Compound  Space group  System  Method  Remark  Result
ordered Cd0.5Hg0.5Se0.25S0.75  Cm, no. 8  -  DFT (PBEsol)  -  mean atomic volume 26.0 A^3/atom
Ga2SeSTe  Cc, no. 9  -  HSE06 hybrid DFT  -  calculated bandgap energy 2.80 eV
ordered Sn0.25Ge0.5Si0.25Te1.25S0.75  P1, no. 1  -  SCAN+rVV10  doubtful: it includes the strain energy of another functional's geometry  heat of formation -0.18 eV per atom
Sc3Ga  Pm-3m, no. 221  -  DFT (PBEsol)  -  bulk modulus B0 69 GPa
FeAlF6  P-31c, no. 163  neutral antisite Fe on the Al sublattice, 48-atom host supercell  HSE06 hybrid DFT  -  mean radial displacement of the defect's first coordination shell (positive outward) 0.118 angstrom; maximum host-atom displacement 0.140 angstrom
Pt2Pd3Cu (110)  P4/mmm, no. 123  7.8 Å thick  PET-OMat-S (machine-learned potential)  -  surface formation energy 1.67 J m-2
In3AsSb2 (010)  Cmc21, no. 36  9.3 Å thick  r2SCAN meta-GGA  -  nearest-neighbor distance averaged over all atoms 2.826 angstrom; distance between the top and bottom atomic planes of the slab 8.492 angstrom; shortest interatomic distance 2.607 angstrom
LaZr2Ir2  I4/mmm  neutral Ir interstitial, 25-atom cell  r²SCAN-L  -  average DOS within approximately ±0.4 eV of the Fermi level 0.720 states/eV per atom